Within r2SCAN+U, MgInCrO4 (space group P4122, no. 91) is found to have a vibrational free energy (50 K) of 70 meV/atom, a vibrational free energy (100 K) of 70 meV/atom, a vibrational free energy (200 K) of 63 meV/atom, a vibrational free energy (298 K) of 50 meV/atom, a vibrational free energy (600 K) of -27 meV/atom and a vibrational free energy (1000 K) of -183 meV/atom.
kukharenkoite-(Ce) (Ba2Ce(CO3)3F) was studied in r2SCAN+U, where its vibrational free energy (50 K) equals 92 meV/atom, its vibrational free energy (100 K) equals 90 meV/atom, its vibrational free energy (200 K) equals 79 meV/atom, its vibrational free energy (298 K) equals 60 meV/atom, its vibrational free energy (600 K) equals -29 meV/atom and its vibrational free energy (1000 K) equals -197 meV/atom.
Within r2SCAN meta-GGA, K2CdCr2O8·2H2O (space group P-1, no. 2) is found to have a vibrational free energy (50 K) of 118 meV/atom, a vibrational free energy (100 K) of 116 meV/atom, a vibrational free energy (200 K) of 105 meV/atom, a vibrational free energy (298 K) of 87 meV/atom, a vibrational free energy (600 K) of 2 meV/atom and a vibrational free energy (1000 K) of -160 meV/atom.
Y2FeAlO6 (space group P21/c, no. 14) was studied in r2SCAN+U, where its vibrational free energy (50 K) equals 69 meV/atom, its vibrational free energy (100 K) equals 68 meV/atom, its vibrational free energy (200 K) equals 61 meV/atom, its vibrational free energy (298 K) equals 46 meV/atom, its vibrational free energy (600 K) equals -33 meV/atom and its vibrational free energy (1000 K) equals -193 meV/atom.
Within r2SCAN meta-GGA, Ca3Ir4Ge4 (space group I-43m, no. 217) is found to have a vibrational free energy (50 K) of 28 meV/atom, a vibrational free energy (100 K) of 24 meV/atom, a vibrational free energy (200 K) of 2 meV/atom, a vibrational free energy (298 K) of -30 meV/atom, a vibrational free energy (600 K) of -172 meV/atom and a vibrational free energy (1000 K) of -420 meV/atom.
germanium(IV) oxide (GeO2) (space group I-4m2, no. 119) was studied in r2SCAN meta-GGA, where its vibrational free energy (50 K) equals 79 meV/atom, its vibrational free energy (100 K) equals 77 meV/atom, its vibrational free energy (200 K) equals 67 meV/atom, its vibrational free energy (298 K) equals 51 meV/atom, its vibrational free energy (600 K) equals -33 meV/atom and its vibrational free energy (1000 K) equals -198 meV/atom.
Within r2SCAN meta-GGA, MgPtTaO6 (space group P42nm, no. 102) is found to have a vibrational free energy (50 K) of 70 meV/atom, a vibrational free energy (100 K) of 68 meV/atom, a vibrational free energy (200 K) of 60 meV/atom, a vibrational free energy (298 K) of 45 meV/atom, a vibrational free energy (600 K) of -36 meV/atom and a vibrational free energy (1000 K) of -200 meV/atom.
CsCa(NO2)3 (space group R3, no. 146) was studied in r2SCAN meta-GGA, where its vibrational free energy (50 K) equals 81 meV/atom, its vibrational free energy (100 K) equals 78 meV/atom, its vibrational free energy (200 K) equals 62 meV/atom, its vibrational free energy (298 K) equals 38 meV/atom, its vibrational free energy (600 K) equals -67 meV/atom and its vibrational free energy (1000 K) equals -260 meV/atom.
BaZnOSe (space group Cmcm, no. 63) was studied in r2SCAN meta-GGA, where its vibrational free energy (50 K) equals 32 meV/atom, its vibrational free energy (100 K) equals 28 meV/atom, its vibrational free energy (200 K) equals 7 meV/atom, its vibrational free energy (298 K) equals -24 meV/atom, its vibrational free energy (600 K) equals -163 meV/atom and its vibrational free energy (1000 K) equals -405 meV/atom.
Within r2SCAN+rVV10, C16H12MnN8 (space group C2/c, no. 15) is found to have a vibrational free energy (50 K) of 194 meV/atom, a vibrational free energy (100 K) of 192 meV/atom, a vibrational free energy (200 K) of 185 meV/atom, a vibrational free energy (298 K) of 175 meV/atom, a vibrational free energy (600 K) of 121 meV/atom and a vibrational free energy (1000 K) of 12 meV/atom.
Within r2SCAN meta-GGA, CsRb2SiF7 (space group P4/mbm, no. 127) is found to have a vibrational free energy (50 K) of 49 meV/atom, a vibrational free energy (100 K) of 45 meV/atom, a vibrational free energy (200 K) of 26 meV/atom, a vibrational free energy (298 K) of -1 meV/atom, a vibrational free energy (600 K) of -123 meV/atom and a vibrational free energy (1000 K) of -342 meV/atom.
Bi2ZnFeO6 (space group R3, no. 146) was studied in r2SCAN+U, where its vibrational free energy (50 K) equals 51 meV/atom, its vibrational free energy (100 K) equals 48 meV/atom, its vibrational free energy (200 K) equals 36 meV/atom, its vibrational free energy (298 K) equals 14 meV/atom, its vibrational free energy (600 K) equals -90 meV/atom and its vibrational free energy (1000 K) equals -286 meV/atom.